Computed values

| Crystal | Space group | Case | Functional | Ionization potential [eV] |
|---|---|---|---|---|
| tetragonal Na₂AgAsS₄(100) surface | I4̄ | t_film = 3.5 Å | DFT (LDA) | 6.1 |